compound; symmetry; functional; remark; formation energy [eV per atom]
Zn3CdSn2O6 (zinc cadmium tin oxide); P4mm; hybrid DFT (HSE06); doubtful: it includes the strain energy of another functional's geometry; -1.0